Calculated properties

a mean-field microkinetic model on optB88-vdW//rev-vdW-DF2 (worse than guessing on published processes) run on thermal atomic layer deposition of iridium on Ir(111) with Ir(MeCp)(cod) as precursor and HCHO as co-reactant, doses: 10 Pa for 2 s then 100 Pa for 10 s, with 5 s purges, cod: 1,5-cyclooctadiene (remark: this model missed its lab check; the model has no sink for the precursor's carbon, so any that stays limits growth; no growth of Ir, with solid C favoured; that may be false, as this functional puts deposition too far uphill) finished: net Ir growth per cycle (100 °C) = 0.00 atoms/nm², net Ir growth per cycle (200 °C) = 0.00 atoms/nm², net Ir growth per cycle (300 °C) = 0.00 atoms/nm², net Ir growth per cycle (400 °C) = 0.00 atoms/nm²